Li4CdSn2S7 (Cc): theory against experiment

### Band gap
| source | value | notes |
|---|---|---|
| HSE06 with spin-orbit coupling | 3.24 eV | calculated |
| r²SCAN | 2.59 eV | calculated |
| experiment | 2.59 eV | monoclinic |

### Density
| source | value | notes |
|---|---|---|
| r²SCAN | 3.15 g/cm³ | calculated |
| experiment | 3.208 g/cm³ | monoclinic, X-ray density |